{"formula": "triclinic Au3AgO6", "sg": "P1, #1", "xc": "DFT-r2SCAN", "volume [Å³ per atom]": 13.1}
{"formula": "orthorhombic Cd2ZnMgO4", "sg": "Pmmm, #47", "xc": "DFT-PBEsol", "volume [Å³ per atom]": 11.6}
{"formula": "Ga3Bi", "sg": "P63/mmc", "xc": "PET-OMat-S (machine-learned potential)", "volume [Å³ per atom]": 23.6}
{"formula": "tetragonal TaCrC2", "sg": "P4/mmm, #123", "xc": "MACE-MPA-0 (machine-learned potential)", "volume [Å³ per atom]": 10.0}
{"formula": "orthorhombic aluminum monoxide", "sg": "Immm, #71", "xc": "DFT-PBEsol", "volume [Å³ per atom]": 12.5}
{"formula": "rhombohedral Ag7MgAu4Pt4", "sg": "R3m, #160", "xc": "MACE-MPA-0 (machine-learned potential)", "volume [Å³ per atom]": 17.1}
{"formula": "CdTaNbO6", "sg": "Cm", "xc": "DFT-r2SCAN", "volume [Å³ per atom]": 13.4}
{"formula": "rhombohedral Ga4NiRu2La", "sg": "R-3m, #166", "xc": "DFT-r2SCAN", "volume [Å³ per atom]": 16.9}
{"formula": "Cs2PdSe2", "sg": "Pbam", "xc": "MACE-MPA-0 (machine-learned potential)", "volume [Å³ per atom]": 33.9}
{"formula": "monoclinic HfCu2Tl2S4", "sg": "C2/m, #12", "xc": "PET-MAD-S 1.6 (machine-learned potential)", "volume [Å³ per atom]": 21.2}
{"formula": "orthorhombic Cu2Ir8SrBa3Sb6", "sg": "Fmm2, #42", "xc": "DFT-r2SCAN", "volume [Å³ per atom]": 21.7}
{"formula": "monoclinic Sn2Zn4SiGeN8", "sg": "Pm, #6", "xc": "PET-OMAD-S (machine-learned potential)", "volume [Å³ per atom]": 12.0}